At the r2SCAN+U level, fairfieldite (Ca2Mn(PO4)2·2H2O) (evaluated at temperature T = 600 K) shows a lattice thermal conductivity (kL) of 2.1 W m⁻¹ K⁻¹, a κ_lat without phonon-isotope scattering of 2.1 W m⁻¹ K⁻¹, a lattice thermal conductivity of a polycrystal with 100 nm grains of 2.0 W m⁻¹ K⁻¹, a phonon thermal diffusivity Dph of 0.65 mm²/s, a volumetric specific heat at constant volume of 3.23 MJ/(m³ K) and a heat-capacity-weighted anharmonic phonon linewidth as a percentage of frequency of 7.9. At the r2SCAN + SOC level, hole-type charge carriers in Li(NH3)B3H8 [Cc] (remark: The holes are so heavy that they may hop rather than move in bands, which the calculation assumes) shows a peak relaxation-time-normalized power factor at 300 K of 10 ×10¹⁰ W/(m K² s), a peak relaxation-time-normalized power factor at 600 K of 10 ×10¹⁰ W/(m K² s) and a peak relaxation-time-normalized power factor at 900 K of 11 ×10¹⁰ W/(m K² s). At the r2SCAN+U level, LaMnO4 (lanthanum manganese oxide) [I41/amd] shows an average self-force constant of La of 188 N/m, an average self-force constant of Mn of 676 N/m and an average self-force constant of O of 214 N/m. According to PBEsol on HSE06 bands + SOC, hole-type charge carriers in moissanite-6H (SiC) has a DOS effective mass including valley degeneracy at 300 K of 2.0 m_0, a 300 K effective density of states of the band of 7.2 ×10¹⁹ per cm³, a calculated Seebeck coefficient S at 300 K and 1 × 10¹⁸ cm⁻³ of 550 μV K⁻¹, a modeled (S²σ)_max at 300 K of 48 μW/(cm K²), an ε_inf of 6.40 and a static dielectric constant of 9.8. According to HSE06 + SOC, electron transport in Ag4TeO5 [I4/m] has a Seebeck coefficient α for a doping density of 1e+18/cm³ at 600 K of -491 μV K⁻¹, a Seebeck coefficient α for a doping density of 1e+19/cm³ at 600 K of -296 μV K⁻¹ and a Seebeck coefficient α for a doping density of 1e+20/cm³ at 600 K of -124 μV K⁻¹. At the DFT-r2SCAN level, DyCd2 [P6/mmm] shows a superconducting gap Δ neglecting 4f magnetic moments of 0.25 meV, a relative spread of the superconducting gap, neglecting 4f magnetic moments of 76 %, a superconducting penetration depth λL (4f moments omitted) of 47 nm, a superconducting ξ with 4f magnetism excluded of 320 nm, a γ (with electron-phonon mass enhancement) of 7.7 mJ/(K² mol of formula units) and a spin-summed Fermi-level DOS of 0.66 per eV per atom. At the HSE06 + SOC level, hole-type charge carriers in Cu2ZrTe3 (copper zirconium telluride) [C2/m] shows a (PF/τ)_max (600 K, abs(S) ≥ 100 μV/K) of 7.9 ×10¹⁰ W/(m K² s) and a (PF/τ)_max (900 K, abs(S) ≥ 100 μV/K) of 15 ×10¹⁰ W/(m K² s). At the HSE06 + SOC level, holes in Sn2O3 [C2/m] shows a Seebeck coefficient α for a doping density of 1e+18/cm³ at 300 K of 632 μV K⁻¹, a Seebeck coefficient α for a doping density of 1e+19/cm³ at 300 K of 434 μV K⁻¹, a Seebeck coefficient α for a doping density of 1e+20/cm³ at 300 K of 239 μV K⁻¹ and a Seebeck coefficient α for a doping density of 1e+21/cm³ at 300 K of 69 μV K⁻¹.